| crystal | space group | theory | minimum optical phonon frequency ω_min at the Γ point (imaginary modes negative) [cm^-1] |
|---|---|---|---|
| Al3P2N | I-4m2, #119 | PET-OMat-S (machine-learned potential) | 127.4 |